Simulation summary

Compound  Symmetry  System  Theory  Remark  Result  lab value
α-Sr₃(PO₄)₂  -  -  DFT-PBE  -  crystal density 4.37 g/cm³; E_compound − E_competing phases -17 meV atom⁻¹; cohesive energy 5.71 eV atom⁻¹  density 4.53 g/cm³ (trigonal)
LiRuSe₂  No. 8  -  DFT-r2SCAN  -  magnetic moment 0.00 Bohr magnetons per atom  -
CoFe₂TiO₆  No. 146  start: HSE06  spin-polarised G₀W₀@HSE06  -  energy of the lowest unoccupied d state relative to the CBM (G0W0 on HSE06) 0.00 eV  -
RbAs  No. 19  -  r²SCAN+rVV10  -  enthalpy of formation -0.58 eV atom⁻¹  -
CaLu2SnO6  P-1  -  DFT-PBE  -  enthalpy of formation -2.88 eV atom⁻¹  -
Sc2Ta6Be2C9  R-3m  -  DFT-r2SCAN  -  enthalpy of formation -0.64 eV atom⁻¹  -
NaAsTeO₆  No. 149  -  DFT-HSE06  -  calculated minimum direct band gap 5.09 eV  -
Lu₃PdAl₅  No. 189  -  DFT-r2SCAN  -  enthalpy of formation -0.69 eV atom⁻¹  -
SrZn₂P₂  No. 164  -  DFT-r2SCAN  -  atomic volume 20.5 Å3/atom  -
Li₆Mn₇O₁₆  No. 12  -  r²SCAN+U  -  calculated VBM–CBM gap 1.30 eV  -
KPbF₃  No. 36  -  PBE0  -  magnetic moment 0.00 Bohr magnetons per atom  -
Rb2Ni3S4  Fmmm  -  DFT-PBE  -  magnetic moment 0.00 Bohr magnetons per atom  -
orthorhombic perovskite CsEuBr3  Pnma  -  DFT-PBE  -  crystal density 4.19 g/cm³; E_compound − E_competing phases -21 meV atom⁻¹; cohesive energy 3.34 eV atom⁻¹  -
KMo2Br5F2  C2  -  DFT-r2SCAN  -  crystal density 4.24 g/cm³; E_compound − E_competing phases 91 meV atom⁻¹; cohesive energy 3.49 eV atom⁻¹  -
MgMn2Ti3O8  R-3m  -  DFT-r2SCAN  -  crystal density 4.34 g/cm³; E_compound − E_competing phases 23 meV atom⁻¹; cohesive energy 6.07 eV atom⁻¹  -
RbLi6IrO6  R-3m  -  DFT-r2SCAN  the magnetic order is undecided  maximum magnetic moment on an individual atom 0.90 Bohr magnetons; magnetic polarization J 0.17 T; E(lowest non-FM order) − E(FM) 1 meV per magnetic atom  -
MnF₃  No. 15  -  DFT-HSE06  -  maximum magnetic moment on an individual atom 3.27 Bohr magnetons; magnetic polarization J 0.85 T  ordered moment 4 μB (monoclinic, for Mn, 4.2 K)
fluorite CeO₂  -  -  r²SCAN, quasi-harmonic to first order  -  r2SCAN-calculated average linear thermal expansivity at T = 300 K 10.6 ppm/°C; mean linear CTE (300–1000 K, r2SCAN) 11.8 ppm/°C; Grüneisen γ (300 K, r²SCAN) 2.34; (∂P/∂T)_V at 300 K (r2SCAN) 5.97 MPa/K  linear thermal expansion coefficient 11.58 10⁻⁶/K (ceramic, 293 to 1123 K, dilatometry)
LaRuSi₃  No. 107  -  DFT-PBE  -  crystal density 5.90 g/cm³; E_compound − E_competing phases -17 meV atom⁻¹; cohesive energy 5.64 eV atom⁻¹; density of states at the Fermi level 0.39 per eV per atom  -
Cs2MgI2Cl4  P4/mmm  -  DFT-HSE06  -  calculated VBM–CBM gap 2.99 eV  -
HfH₃  No. 223  -  DFT-r2SCAN  -  calculated VBM–CBM gap 0.00 eV  -
LuInS₃  No. 186  -  r²SCAN+rVV10  -  magnetic moment 0.00 Bohr magnetons per atom  -
V₃ReB₄  No. 8  -  DFT-PBE  -  crystal density 8.53 g/cm³; cohesive energy 6.87 eV atom⁻¹; density of states at the Fermi level 0.50 per eV per atom  -
Ba₂AlTaO₆  No. 225  -  DFT-r2SCAN  -  magnetic moment 0.00 Bohr magnetons per atom  -